{"formula": "silver fluoride AgF", "sg": "Pm-3m", "case": "+1% biaxial strain parallel to (001)", "xc": "SCAN", "strain energy [meV atom⁻¹]": 0.599, "average in-plane stress (tensile positive) [GPa]": 1.168}
{"formula": "ordered W0.5Mo0.5O3", "sg": "Cmm2", "case": "uniaxially strained by +0.5% along [010]", "xc": "PBE", "strain energy [meV atom⁻¹]": 0.132, "tension-positive uniaxial stress [GPa]": 0.604}
{"formula": "NaNbO3", "sg": "Amm2", "case": "-3% uniaxial strain along [010], other dimensions held", "xc": "PBE", "strain energy [meV atom⁻¹]": 8.934, "tension-positive uniaxial stress [GPa]": -7.822}
{"formula": "Li2O7P2Pd", "sg": "Imma", "case": "uniaxially strained by +0.75% along [100]", "xc": "PET-OMAD-S (machine-learned potential)", "strain energy [meV atom⁻¹]": 0.060, "tension-positive uniaxial stress [GPa]": 0.222}
{"formula": "cubic Y2O3", "sg": "Ia-3", "case": "+2.4% biaxial strain in the (001) plane", "xc": "MACE-MPA-0 (machine-learned potential)", "strain energy [meV atom⁻¹]": 11.39, "average in-plane stress (tensile positive) [GPa]": 4.866}
{"formula": "silver bismuth oxide AgBiO3", "sg": "R-3", "case": "-2.4% biaxial strain parallel to (0001)", "xc": "PBEsol", "strain energy [meV atom⁻¹]": 8.858, "average in-plane stress (tensile positive) [GPa]": -4.036}
{"formula": "Ga2In4P3Sb3", "sg": "Cm", "case": "+1.6% biaxial (001) strain at constant perpendicular cell length", "xc": "LAK", "strain energy [meV atom⁻¹]": 5.523, "average in-plane stress (tensile positive) [GPa]": 1.874}
{"formula": "O5PW", "sg": "Pnma", "case": "uniaxially strained by +2% along [010]", "xc": "PBEsol", "strain energy [meV atom⁻¹]": 2.530, "tension-positive uniaxial stress [GPa]": 3.080}
{"formula": "Nowotny–Juza AsLiMg", "case": "uniaxially strained by +1.5% along [001]", "xc": "PBE", "strain energy [meV atom⁻¹]": 1.108, "tension-positive uniaxial stress [GPa]": 1.250}
{"formula": "CHfN2Zr2", "sg": "I4mm", "case": "+0.8% biaxial strain parallel to (001)", "xc": "MACE-MPA-0 (machine-learned potential)", "strain energy [meV atom⁻¹]": 2.708, "average in-plane stress (tensile positive) [GPa]": 4.357}
{"formula": "Fe3Au3O8", "sg": "R32", "case": "-2% biaxial strain in the (0001) plane", "xc": "CHGNet 0.3.0 (machine-learned potential)", "strain energy [meV atom⁻¹]": 2.723, "average in-plane stress (tensile positive) [GPa]": -1.553}
{"formula": "Ge3Si2Sn", "sg": "Imm2", "case": "+2.4% biaxial strain parallel to (001)", "xc": "GFN1-xTB (tight binding)", "strain energy [meV atom⁻¹]": 8.560, "average in-plane stress (tensile positive) [GPa]": 2.279}